Calculated properties

| Compound | Symmetry | System | Theory | Remark | Result |
|---|---|---|---|---|---|
| Al(C2H5)3 adsorbed on Al-terminated γ-TiAl(110) precovered with 8.8 CH3 per nm² | - | 1.37 nm² cell | r²SCAN+rVV10//rev-vdW-DF2 | the same calculation in rev-vdW-DF2 missed its lab check on clean surfaces; the surface itself rearranges; an adsorbed state may be short-lived; it may split as it lands; the layer has a lower arrangement that the search missed; the search may have missed a lower arrangement of the layer; may include a further rebuilding of the surface; the layer is metastable; the slab's lower magnetic state isn't used; it binds differently on the clean surface | ΔΔE_ads vs. clean surface (positive = weaker binding) 0.31 eV |
| GaN (gallium nitride) | - | Mg-Zn pair (MgGa–ZnGa), charge 0, spin 1, about Cs symmetry, nucleus: Ga with 4 N at 1.94 to 1.95 Å, 4.91 Å from the atom with the most spin, mean of 2 alike | HSE06 | probably depends on the cell's size; the isotropic part lacks core polarization | gallium-69 hyperfine parameter along the principal axis of weakest coupling -20.2 MHz; gallium-69 hyperfine parameter along the principal axis of second-strongest coupling -22.9 MHz; largest-magnitude principal value of the ⁶⁹Ga hyperfine tensor -23.6 MHz |
| antipolar orthorhombic (Pbca) HfO₂ doped with 6.25 cat.% Sc, charge-compensated by oxygen vacancies on 1.56% of the O sites | - | εxx = εyy = 0% referred to the polar phase's (001) plane, this phase's own lowest-energy orientation, one SQS realization, Hf₃₀Sc₂O₆₃ | LDA | not checked against measurements | energy relative to the polar orthorhombic Pca2_1 film -13.5 meV per formula unit |
| baddeleyite (zirconia) | - | Al-C pair (AlZr–CO), charge +1, on the O site with 3 Zr at 2.05 to 2.16 Å, atom: C with 2 O at 1.44 to 1.49 Å, 1 Al at 1.92 Å and 1 Zr at 2.39 Å, part of the defect | r²SCAN ΔSCF | such values missed their lab check; less sure, as charge may have moved towards the hole | C 1s core-level binding energy shift relative to interstitial C in charge state +4 -7.31 eV; final-state contribution to the C 1s core-level shift relative to interstitial C in charge state +4 -0.97 eV |
| HfZrO₄ (HZO) | Pc | Ga-Si pair (GaHf–SiHf), polar orthorhombic phase, Hf and Zr in alternate (001) planes, charge 0, spin 1/2, about C1 symmetry, nucleus: Zr with 7 O at 2.01 to 2.39 Å, 2.39 Å from the atom with the most spin | HSE06 | a lower, rearranged state exists; the isotropic part lacks core polarization | b(⁹¹Zr) (axial hf coupling, A∥ = a + 2b) -0.34 MHz |
| one N atom on free-standing monolayer h-BN with a nearest-neighbour vacancy pair | - | - | HSE06-D3(BJ) on r²SCAN+rVV10 geometries | barely checked against measurements | E_ads at the preferred site (vs. isolated atom, > 0 if bound) 6.77 eV; energy relative to ½ N₂, at its deepest site -1.90 eV; energy relative to an adatom on the pristine sheet, at its deepest site -6.57 eV |
| amorphous In-Ga-Zn-O (In:Ga:Zn = 3:1:2) | - | In atom (bonded to 6 O; 3.34 Å from the defect) at an O vacancy with one H 2.3 Å away (charge -1; as H on metal; the missing O was bonded to 3 In and 1 Ga; the metals nearest to the vacant site are Ga at 1.8 Å, In at 2.1 Å, In at 2.3 Å, In at 2.7 Å and Zn at 3.0 Å) | HSE06 on r²SCAN geometries | such values missed their lab check, which had only other elements; a learned potential made the glass; the structure isn't a minimum in HSE06; it may ionize in a larger cell; metals trap two of the electrons, and in HSE06 such forms are almost never as stable as charge +1 | ¹¹⁵In quadrupole coupling C_Q (eQV_zz/h) -326 MHz |
| gas-phase protolysis SiH3N(CH3)2 + CH3C(O)OH → SiH2(N(CH3)2)(OC(CH3)(O)) + H2 | - | - | PBE0-D3(BJ)//ωB97X-D3(BJ) | - | heat of reaction ΔH at 298 K -92.0 kJ mol⁻¹ |
| scission of the Si-N bond of SiF₃-N(SiH₃)₂ (a Si3N4 model cluster) by OH⁻ in aqueous solution | - | etchant 1 mol dm⁻³, 1 additional explicit solvent water, associative mechanism | LC-ωPBE-D3(BJ)/SMD//B3LYP-D4 | this method missed its lab check; the change with temperature is unreliable; with so few waters the barrier may be far off; ωB97M-V's Si-N barriers are far below those from measured etch rates | log10(k_Eyring/s⁻¹) per bond at 80 °C with 1 mol/L etchant -0.9 |
| amorphous Ga-Zn oxide (Ga:Zn = 1:2) | - | Ga atom (bonded to 5 O; 3.88 Å from the defect) at interstitial H (charge +1; as a hydroxyl; nearest metals Ga at 2.4 Å, Zn at 2.4 Å, Zn at 2.5 Å, Zn at 2.9 Å and Zn at 3.0 Å) | HSE06 on r²SCAN geometries | such values missed their lab check; a learned potential made the glass; includes a lasting rearrangement of the glass | C_Q(⁷¹Ga) 28.3 MHz |
| amorphous HfO2 on amorphous InGaZn4O7 | - | O vacancy with added 2 H (charge +2; 1.4 Å into the amorphous InGaZn4O7 from the interface; nearest its centre are H at 1.2 Å, H at 1.7 Å and O at 2.0 Å) in a stack | PBEsol on HSE06 geometries | atoms' shifts narrowly missed their lab check; one small model of the interface; includes a wider rearrangement of the stack; atoms move off their sites | initial-state ΔBE(O 1s) due to the defect (single atom, higher ΔBE of 2 site types 4.2 Å from defect center) 0.38 eV |
| H-terminated Ge(100)-(2×1) (one H per dimer atom) | - | etch step (*Ge)2GeI2 + HI(g) → (*Ge)GeI3 + *GeH (HI breaking the Ge-Ge back bond; once the site has reacted with 1 HI), A_cell = 1.28 nm² | r²SCAN+rVV10 | not checked against measurements | pre-reaction adsorption energy (negative = favorable) -0.25 eV; ΔE (separated reactants → product) -0.44 eV |
| the gas-phase insertion SiH3N(CH3)2 + GeH2 → CH3N(CH3)SiH2GeH3 | - | - | transition-state theory with Eckart tunneling on CCSD(T)//ωB97X-D3(BJ) | the same calculation in ωB97M-V missed its lab check on rates; part of the path wasn't followed, so the barrier may be higher; overstated, as the saddle lies below the reactants; may be far slower at low pressure; its basis overbinds saddles with such heavy atoms, so the barrier is probably too low | decadic logarithm of the reaction rate constant in cm³ per molecule per second at 100 °C in the high-pressure limit -9.4; decadic logarithm of the reaction rate constant in cm³ per molecule per second at 200 °C in the high-pressure limit -9.5; decadic logarithm of the reaction rate constant in cm³ per molecule per second at 300 °C in the high-pressure limit -10.0; decadic logarithm of the reaction rate constant in cm³ per molecule per second at 400 °C in the high-pressure limit -10.5 |
| GaAs (gallium arsenide) | - | As-Be pair (AsGa–BeGa), ground-state structure at each charge state q | HSE06 | - | acceptor ionization energy (0/-1) 1.06 eV; d(ET − EV)/dp, 0/-1 level 23 meV/GPa; ∂(E_CBM − ε(0/-1))/∂P 95 meV/GPa |
| a 3-atom Nb cluster on monolayer WSe2 | - | lowest form found, unreacted with the surface | r²SCAN+rVV10 | this method missed its lab check; the intact adatom is only metastable | Eb = [n E_adatom/slab − E_cluster/slab − (n − 1) E_slab]/n 1.73 eV; E_(N−1) + E1 − EN (adsorbed clusters and isolated adatom) 3.20 eV |
| pristine (0001) facet of Ru | - | ordered monolayer of the amine C18H39N (R-NH2 → RNH2*, R = octadecyl) | rev-vdW-DF2 | not checked against measurements; a small difference, which magnifies errors | grafting energy per additional molecule between grafting densities of 3.97 and 4.54 nm⁻² (negative = favourable) -1.5 eV; grafting energy per additional molecule between grafting densities of 4.54 and 5.29 nm⁻² (negative = favourable) -1.9 eV |
| clean 2×1-reconstructed Si(001) surface | - | band of the symmetric Ge-H stretch of GeH2 bonded to Ge (one mode per cell) at the reacting site after the step Ge2H6(g) → Ge2H5* + H* (at neighbouring atoms of two dimers in one row (bare Si and bare Ge)), 2.4 nm² per periodic cell | r²SCAN+rVV10 | the product may have lower forms | mean bond length ⟨r⟩ of the stretching bonds 1.526 Å; interatomic force constant along the bond axis, from the Cartesian Hessian 16.4 eV/Å² |
| reaction Si3H8* → SiH3SiH2* + SiH3* on Si-terminated PtSi(011) (axes b < a < c) precovered with 6.3 Cl per nm² | - | slab cell with a surface area of 1.58 nm² | harmonic transition-state theory on r²SCAN+rVV10//rev-vdW-DF2 | the same calculation in rev-vdW-DF2 missed its lab check on clean surfaces' barriers; the surface itself rearranges | log10 of the backward rate constant in site⁻¹ s⁻¹ at 300 °C and unit coverages -4.1 |
| Pca2₁ HfO₂ with 6.25% In on cation sites, compensated by vacancies on 1.56% of O sites | - | ε = 0% (biaxial), (001) film, Hf₃₀In₂O₆₃ SQS supercell, uniform P reversal, oxygen moving across the cation planes via a Pbcm structure | HSE06 on r²SCAN+rVV10 geometries | not checked against measurements | switching barrier Eb 205.6 meV per formula unit |
| Si(OSiH₃)₂(SiH₃)-H cluster (model of silicon's native oxide) with its Si-H bond oxidized by H₂O₂ and HF in aqueous solution | - | stepwise oxidation by 1 molar preassociated etchant with 3 added explicit waters | ωB97M-V/C-PCM//B3LYP-D4 | this method missed its lab check; the change with temperature is unreliable | log10 of the per-bond transition state theory rate in s⁻¹ at 80 °C with 1 M preformed etchant complex -8.9 |
| monolayer h-BN | - | reaction ZnEt2 → ZnEt* + Et* (dissociative adsorption), 1.35 nm² cell | r²SCAN+rVV10 | - | highest occupied level of the slab relative to the vacuum level before the reaction -6.42 eV; slab LUMO energy relative to vacuum before the reaction step -0.83 eV; out-of-plane dipole moment change per cell from the starting surface to the transition state (outward positive) 0.23 e Å |
| amorphous oxide of In and Ga in the atomic ratio 2:1 | - | In atom (with a share of the trapped electrons; neighbours O at 2.10, 2.29, 2.37 and 2.45 Å; H at 2.22 Å; nearest metal Ga at 2.71 Å; 1.76 Å from the defect) at an O vacancy with one H 2.8 Å away (charge -1; as H on metal; the missing O was bonded to 2 In and 2 Ga; the metals nearest to the vacant site are In at 1.8 Å, Ga at 1.9 Å, In at 2.2 Å, Ga at 2.5 Å and Ga at 3.6 Å) | r²SCAN | not checked against measurements; a learned potential made the glass; metals trap two of the electrons, and in HSE06 such forms are almost never as stable as charge +1; includes a lasting rearrangement of the glass; without the cell's charged background, about 0.2 eV higher per unit of positive charge; with the core hole its sign may differ | initial-state In 1s core-level binding energy shift relative to the In average in the defect-free film 0.48 eV; initial-state indium 1s core-electron binding energy minus that of the same atom without the defect 0.93 eV |
| ZrC | Fm-3m | Ni migration by the vacancy mechanism, on C's site, paired with a vacancy of C | r²SCAN | this method missed its lab check | activation energy of diffusion at a fixed vacancy concentration 2.54 eV |
| the reaction SiClI3* → SiClI2* + I* on Si-terminated HfSi(210) (axes b < c < a) | - | - | rev-vdW-DF2 | this method missed its lab check; an adsorbate has partly split; a pose with a barely broken bond is lower; it probably has a faster way to split | activation energy from the adsorbed reactant 0.04 eV |
| amorphous In-Ga-Zn-O (In:Ga:Zn = 1:4:1) | - | Ga atom (bonded to 4 O; 2.83 Å from the defect) at an O vacancy (charge +2; the missing O was bonded to 1 In, 1 Ga and 1 Zn; nearest metals Ga at 2.4 Å, Zn at 2.6 Å, In at 2.6 Å, Ga at 2.8 Å and Ga at 2.9 Å) | r²SCAN | not checked against measurements; a learned potential made the glass; without the cell's charged background, about 0.2 eV higher per unit of positive charge; with the core hole its sign may differ | initial-state Ga 1s core-level binding energy shift relative to the Ga average in the defect-free film -0.27 eV; initial-state gallium 1s core-electron binding energy minus that of the same atom without the defect 0.18 eV |
| gaseous CH3GeH2SiCl(CH3)CH3 | - | - | ωB97X-D3(BJ) | - | total dipole moment 1.82 D |
| 4H-SiC | P63mc | Si on C's site next to interstitial F, on the quasi-cubic site of C, net spin 1 μB at charge +2 and 0 μB at charge +1, in a metastable form at charge +1 | HISS + one-dimensional multiphonon theory with HSE06 coupling | one charge is never the lowest (negative U); such values missed their lab check badly, and real capture can be far faster | hole capture cross-section σp at 300 K via direct multiphonon emission, defect charge q = +1 before capture 8.9e-18 cm² |
| amorphous phase of Zn₂SiO₄ | - | reaction Zn-O + HCl → Zn-Cl + H-O of one molecule with one Zn-O bond, one site picked for a low TS, d(Zn–O) = 2.04 Å, CN(attacked Zn) = 5 O, CN(leaving O) = 1 Si + 2 Zn, angles to the bond at O = 104°, 125° | r²SCAN+rVV10 | a learned potential made the glass; other bonds change too; the molecule falls apart with no barrier; includes a settling of the glass itself | ZPE correction to ΔE_rxn (relative to the separated gas molecule and glass) 0.15 eV |
| aqueous conversion of [Sc(SO4)2(H2O)4]⁻ (pentagonal bipyramidal, singlet, ligand bound by 3 sulfuryl O) to [Sc(SO4)2(H2O)4]⁻ (octahedral, singlet, ligand bound by 2 sulfuryl O) | - | ligand, in any protonation state: sulfate | r²SCAN-D4/SMD//B3LYP-D4 with no outer waters | not checked against measurements | standard Gibbs free energy change at 25 °C 5.9 kJ mol⁻¹ |
| polar o-HfO₂ co-doped on the cation sublattice with La (6.25%) and Nb (6.25%) | - | (001) layer under equibiaxial strain of -2%, one Hf₂₈La₂Nb₂O₆₄ special quasi-random cell, domain-wall-free polarization reversal through the tetragonal phase | HSE06 on r²SCAN+rVV10 geometries | not checked against measurements | switching barrier Eb 49.1 meV per formula unit |
| AlN (aluminum nitride) | - | Sc-H pair (Sc_Al–Hᵢ), charge 0, spin 1/2, about Cs symmetry, nucleus: Al with 4 N at 1.87 to 1.89 Å, 3.98 Å from the atom with the most spin | PBEsol on HSE06 geometries | this charge is never the stable one | ²⁷Al nuclear quadrupole coupling constant (NQCC) 1.47 MHz; Voronoi atomic spin population ρ 0.012 electrons |
| monoclinic hafnium oxide | - | N-Sc pair (NO–ScHf), charge +1, spin 1/2, on the O site with 3 Hf at a mean 2.08 Å, about C1 symmetry, nucleus: Hf with 7 O at 2.07 to 2.26 Å, 3.1 Å from the atom with the most spin | DD-PBE0 on HSE06 geometries | - | Voronoi atomic spin population ρ 0.006 electrons |